According to HSE06 + spin-orbit coupling, Hg0.1875Cd0.8125S/MgS0.75Te0.25 on InP(001) has an electron barrier from the first layer into the second of 1.598 eV, a hole barrier from the first layer into the second of -0.237 eV, a calculated first layer's gap of 1.727 eV and a calculated second layer's gap of 3.087 eV.